First-principles data

ordered Zn0.5Cd0.5O (P-6m2, hexagonal) by PBEsol (remark: doubtful: the cell and its end members may not have kept one structure) → E_mix (ref. CdO and ZnO, both P63/mmc) 114.8 meV per atom